* dissociative electron ionisation of an isolated InCl3(AsH3) molecule into InCl3⁺, neutral AsH3 and 2 outgoing electrons: r2SCAN-D4//ωB97X-D3(BJ) (remark: not checked against measurements) thermodynamic energy threshold E_thr at 0 K 11.36 eV
* hydroxylated α-Al2O3(0001), with 15.3 bridging OH per nm², ordered monolayer of the silanetriol C11H26O3Si (O-H* + R-Si(OH)3 → O-Si(OH)2R* + H2O, R = undecyl), 5.11 molecules per nm², 1 per cell: BEEF-vdW on rev-vdW-DF2 geometries (remark: this kind of calculation missed its lab check; such changes were mostly too negative; the silanes aren't cross-linked) coating-induced vacuum level shift without band bending 0.97 eV
* chlorine-terminated Si(001)-2×1 surface with SB steps in the rebonded configuration, reaction GeH4(g) + Cl* → H* + GeH3Cl(g) (exchange with a surface group; the two bonds swap partners) at a surface Si atom that is rebonded to a step, lateral cell area of 4.73 nm²: ωB97M-V//r2SCAN+rVV10 with a CCSD(T) cluster correction (remark: not checked against measurements) adsorption energy of the reactant before it reacts (negative values mean binding) -0.33 eV, reaction energy ΔE, separated reactants → separated products 0.23 eV, E_rxn with the gaseous product still adsorbed, relative to the separated reactants -0.05 eV, E_des of the gaseous product 0.27 eV
* a free-standing (001) film of 6 cation layers cut from polar orthorhombic (Pca21) HfO2, polar axis c, 1×2 cell, with 2 × (OH⁻ added on the positive face and H⁺ added on the negative face) per 52 Å² cell: LDA on r2SCAN+rVV10 geometries (remark: not checked against measurements; rough, as the bare film leaves this phase) E(products) − E(reactants) per pair of charges put on the faces when the bare slab takes up H2O -1.625 eV
* carbon (Fd-3m, cubic), Zn interstitial defect (Zn_i), electrically neutral: PBEsol (remark: from a small supercell, whose images affect the defect strongly) distance between Zn and its nearest C neighbour 1.71 Å, radial force constant of the shortest Zn–C pair 28.5 eV/Å², d(Zn–C) for the 2nd closest C atom 1.73 Å, Zn–C stretching force constant for the 2nd nearest C atom 29.4 eV/Å², d(Zn–C) for the 3rd–4th nearest C atoms 1.79 Å, k_stretch(Zn–C) for the 3rd–4th nearest C 21.7 eV/Å²
* gas-phase dissociative ionization e⁻ + ZrH(NHMe)3 → Zr(NHMe)3⁺ + H + 2 e⁻: r2SCAN-D4//ωB97X-D3(BJ) (remark: not checked against measurements) thermodynamic energy threshold E_thr at 0 K 8.41 eV
* Y-doped layered hexagonal Al0.67Sc0.33N (8.33% of cation sites, layers held flat), pinned to the wurtzite polymorph's (0001) surface mesh, biaxial in-plane strain of +1%, cation disorder from a single Al28Sc16Y4N48 SQS: r2SCAN+rVV10 (remark: the same calculation in HSE06 missed its lab check) calculated energy gap (counting any defect levels) 1.5 eV
* gas-phase reaction NbF5 + H2O2 → Nb(OOH)F4 + HF: PW6B95-D3(BJ)//ωB97X-D3(BJ) (remark: the same calculation in ωB97M-V missed its lab check on activation energies) activation enthalpy ΔH‡ at 298 K for the singlet pathway from isolated reactants 23.2 kJ/mol
* dissociation of adsorbed CH3CH2C(O)CCHCHCH into adsorbed CH3CH2C(O)CCHCHC and H on Co(0001): r2SCAN+rVV10//rev-vdW-DF2 (remark: the same calculation in rev-vdW-DF2 missed its lab check; its magnetic state may differ from rev-vdW-DF2's) intrinsic activation energy of the surface step, from the adsorbed reactant 0.59 eV
* dissociative attachment process e + CHFClBr → H⁻ + CFClBr in the gas phase: r2SCAN-D4//ωB97X-D3(BJ) (remark: not checked against measurements) thermodynamic energy threshold E_thr at 0 K 3.18 eV
* pair of neutral Co and Hf atoms in vacuum, lowest-lying state found, unrestricted orbitals: scalar-relativistic r2SCAN number of unpaired electrons (nα − nβ) at r = 0.3 Å 5, number of unpaired electrons (nα − nβ) at r = 0.35 Å 5, number of unpaired electrons (nα − nβ) at r = 0.4 Å 5, number of unpaired electrons (nα − nβ) at r = 0.45 Å 3, number of unpaired electrons (nα − nβ) at r = 0.5 Å 3, number of unpaired electrons (nα − nβ) at r = 0.6 Å 3
* Cu self-adatom on fcc Cu(110), unreconstructed: PBEsol (remark: the same calculation in r2SCAN missed its lab check) Em∥, migration barrier in the [-110] direction 0.32 eV, activation energy Q for diffusion in the [-110] direction, including formation and migration 0.73 eV, migration barrier perpendicular to [-110] 0.37 eV, sum of the formation and migration energies for diffusion across [-110] 0.78 eV